First-principles data

At the r2SCAN-D4//ωB97X-D3(BJ) level, gaseous B(SiH3)2⁻ (triplet, anion of: bis(silyl)boron) (remark: the singlet is spin-contaminated, so the true gap is probably about twice this) shows a relative electronic energy of the singlet (triplet = 0) of 0.17 eV.